Simulation summary

We ran PBEsol on rescaled r2SCAN geometries on a freestanding 4.02 nm (0001) film of Re in P63/mmc (18 atomic layers, 300 K, current along [11-20]) (remark: not checked against measurements; a lower magnetic state may have been missed) and found that its ballistic conductance per width is 54.0 G₀/nm, its ballistic conductance per cross-sectional area is 1.05 ×10¹⁵ S/m², its ratio to the bulk's ballistic conductance per area is 0.905 and its ratio to the bulk's conductivity (at the same constant relaxation time) is 0.883.